Computed values

| Compound | Space group | Functional | Remark | Result |
|---|---|---|---|---|
| Ba2OP2Sc2 | I4/mmm | SevenNet-l3i5 (machine-learned potential) | - | formation enthalpy -1.77 eV atom⁻¹ |
| ordered Hg0.5Zn0.5S0.75Se0.25 | R3m | DFT-PBEsol | without LO-TO splitting | highest-frequency Γ mode without LO–TO splitting 321 1/cm |